Q: What does r²SCAN+rVV10 give for GaMe3 adsorbed on GaN(0001), with three Cl for every four top Ga atoms (coverage 0.95 per nm², intact) (remark: partly dissociated, with a bond stretched by over 18%; the slab has an unscreened polarization field; at best metastable, as a reacted form is lower in r2SCAN+rVV10; a bond of the surface opens)?
A: The shortest bond length between an Ga atom of the adsorbate and an Cl atom of the surface is 2.45 Å, the shortest bond length between an C atom of the adsorbate and an Ga atom of the surface is 1.99 Å and the largest Δr(Ga–C) upon adsorption is 0.423 Å.